First-principles data

MnSeF (space group P3m1, trigonal), ultrathin sheet, 3-layer-thick film by r²SCAN+rVV10 → energy of cleavage 0.31 J m-2
Bi4Sb2Se4Te5 (space group Cm, monoclinic), ultrathin sheet, 1 monolayer by LDA → energy of cleavage 0.26 J m-2
WMoS2Te2 (space group P2/m, monoclinic), ultrathin sheet, 1 monolayer by rVV10 → energy of cleavage 0.46 J m-2
manganese disulphide (space group R-3m, rhombohedral), ultrathin sheet, 2-layer-thick film by LDA → energy of cleavage 0.12 J m-2
ZrSe2 (space group R-3m), sheet, 1 layer by r²SCAN+D3(BJ) → energy of cleavage 0.32 J m-2
InGaSTe (space group R3m, rhombohedral), ultrathin sheet, 3-layer-thick film by r²SCAN+D3(BJ) → energy of cleavage 0.32 J m-2
HfSbSe4 (space group C2/m, monoclinic), ultrathin sheet, 1 monolayer by r²SCAN+D3(BJ) → energy of cleavage 0.32 J m-2
Hf3PtS8 (space group P2/m, monoclinic), ultrathin sheet, 2-layer-thick film by r²SCAN+D3(BJ) → energy of cleavage 0.36 J m-2